Computed values

compound, space group, method, density [g/cm³], average distance from each atom to its closest neighbor [angstrom], unit-cell parameter a [angstrom], lattice parameter b [angstrom], unit-cell parameter c [angstrom], average of the 6 shortest interatomic distances from the Y site [angstrom]
scandium yttrium nitride Sc₄Y₃N₇, Immm, r2SCAN, 5.042, 2.286, 3.294, 4.703, 23.15, 2.384